* LiMgAuSn (F-43m, cubic), lattice parameters set to LiMgPdSn values: DFT-PBEsol bulk elastic modulus 103 GPa
* Mg2SnTiO6 (Pmm2, orthorhombic): DFT-r2SCAN electron effective mass m* 0.49 m_e